Simulation summary

Q: What does LAK on r²SCAN geometries give for an O atom (neighbours In at 2.05 Å (which has 6 O), In at 2.07 Å (6 O), In at 2.29 Å (5 O), In at 2.50 Å (4 O); 3.19 Å from the defect) at an O vacancy holding one H (charge -1; as H on metal; the missing O was bonded to 2 In and 2 Zn; nearest metals In at 1.4 Å, In at 2.3 Å, Zn at 2.4 Å, Zn at 3.1 Å and Zn at 3.1 Å) in amorphous indium gallium zinc oxide with an atomic ratio of In:Ga:Zn = 2:1:3 (remark: such values missed their lab check; a learned potential made the glass; it may ionize in a larger cell; metals trap two of the electrons, and in HSE06 such forms are almost never as stable as charge +1)?
A: The ¹⁷O quadrupole coupling C_Q (eQV_zz/h) is 3.48 MHz and the EFG tensor asymmetry is 0.41.

Task: estimate the r2SCAN meta-GGA result for an O atom (bonded to 3 Ga; 3.09 Å from the defect) at interstitial H (charge +1; as a hydroxyl; nearest metals Ga at 2.4 Å, Zn at 2.5 Å, Ga at 2.6 Å, Ga at 3.0 Å and Ga at 3.1 Å) in non-crystalline Ga-Zn oxide of metal composition Ga:Zn = 2:1 (remark: such values missed their lab check; a learned potential made the glass).
Answer: ¹⁷O quadrupole coupling C_Q (eQV_zz/h) 4.07 MHz and EFG tensor asymmetry 0.44

Q: What does LAK on r²SCAN geometries give for an O atom (bonded to 3 Ga; 3.63 Å from the defect) at interstitial H (charge +1; as a hydroxyl; nearest metals Ga at 2.3 Å, Ga at 2.4 Å, Ga at 2.7 Å, Ga at 2.9 Å and Ga at 3.0 Å) in non-crystalline Ga-Zn oxide of metal composition Ga:Zn = 5:1 (remark: such values missed their lab check; a learned potential made the glass)?
A: The ¹⁷O quadrupole coupling C_Q (eQV_zz/h) is 6.31 MHz.

Task: estimate the LAK on r²SCAN geometries result for an O atom (bonded to 4 Zn; 2.94 Å from the defect) at an O vacancy (charge +2; the missing O was bonded to 1 Ga and 2 Zn; nearest metals Zn at 2.3 Å, Zn at 2.6 Å, Ga at 2.9 Å, Zn at 3.1 Å and Zn at 3.1 Å) in non-crystalline Ga-Zn oxide of metal composition Ga:Zn = 1:2 (remark: such values missed their lab check; a learned potential made the glass).
Answer: ¹⁷O quadrupole coupling C_Q (eQV_zz/h) 1.28 MHz